{"formula": "a shorted capacitor of monoclinic (P21/c) HfO2 (001) between O-ended RuO2(100) electrodes", "case": "8 cation planes thick, clamped to the polar phase's lattice, twofold axis a along the polar phase's long axis, rutile RuO2 strained to fit the film, single domain", "xc": "RPBE on r2SCAN+rVV10 geometries", "remark": "not checked against measurements; an electrode reconstructed; an interface reacted; an energy is sensitive to spin; an electrode reconstructed in the reference capacitor", "change in the capacitor's total energy on going from the polar film to this phase [meV per formula unit]": -45, "interface and electrostatic-field part of the energy difference from the polar capacitor [J m⁻²]": 0.31}
{"formula": "shorted capacitor of monoclinic (P21/c) HfO2 (001) between RuAl(110) electrodes", "case": "8 cation planes thick, clamped to the polar phase's lattice, twofold axis a along the polar phase's long axis, CsCl-type RuAl strained to fit the film, abrupt single-domain model", "xc": "LDA on r2SCAN+rVV10 geometries", "remark": "not checked against measurements", "change in the capacitor's total energy on going from the polar film to this phase [meV per formula unit]": -36, "interface and electrostatic-field part of the energy difference from the polar capacitor [J m⁻²]": 0.09}
{"formula": "shorted capacitor of monoclinic (P21/c) Hf0.5Zr0.5O2 (001) between RuAl(110) electrodes", "case": "8 cation planes thick, ordered alloy, clamped to the polar phase's lattice, twofold axis a along the polar phase's long axis, CsCl-type RuAl strained to fit the film, abrupt single-domain model", "xc": "r2SCAN+rVV10", "remark": "not checked against measurements", "change in the capacitor's total energy on going from the polar film to this phase [meV per formula unit]": -21, "interface and electrostatic-field part of the energy difference from the polar capacitor [J m⁻²]": 0.12}
{"formula": "t-phase (P42/nmc) ZrO2(100) capacitor with shorted top and bottom Ru(0001) electrodes", "case": "8 cation planes thick, clamped to the polar phase's lattice, pseudocubic indices, fourfold axis in the plane along the polar phase's long axis, hcp Ru strained to fit the film, abrupt single-domain model", "xc": "PBEsol with a finer k-mesh on r2SCAN+rVV10 geometries", "remark": "not checked against measurements; the electrode is strained by up to 5.5%; the film's middle turned polar", "change in the capacitor's total energy on going from the polar film to this phase [meV per formula unit]": 34}